{"formula": "amorphous HfO2 with 6.7 OH per nm², then modified (added HCl: 0.8 per nm²)", "case": "recoil ejection of H2O from the surface, H2O recoiling as a unit along the outward normal, bound to the surface by 1 O–Hf bond, its O initially 0.73 Å below the uppermost atom, 1.19 nm² supercell at 0 K", "xc": "RPBE on r2SCAN geometries", "remark": "not checked against measurements; a learned potential made the glass", "unrelaxed removal energy of neutral H2O (all atoms fixed) [eV]": 1.49}